With hybrid DFT (HSE06), we obtain for Hf2ZrCo4Ge2Si2 in Immm a formation enthalpy of -0.60 eV per atom. Calculations on NCl in P-1 with rev-vdW-DF2 yield a formation enthalpy of -0.11 eV per atom. With hybrid DFT (HSE06), we obtain for Pd4InSn2Sb in Pmm2, orthorhombic a DOS within ~0.2 eV of EF of 0.288 states/eV per atom, a VRH shear modulus G of 29.38 GPa, an isotropic Young's modulus in the Voigt–Reuss–Hill (VRH) scheme of 81.16 GPa, a ν_VRH of 0.381, a polycrystalline longitudinal elastic wave velocity vl of 3.932 km/s and a shear sound speed (polycrystalline) of 1.722 km/s. With hybrid DFT (HSE06), we obtain for GeBi2Se2Te2 in R-3m (remark: doubtful: it includes the strain energy of another functional's geometry) a formation enthalpy of 0.07 eV per atom.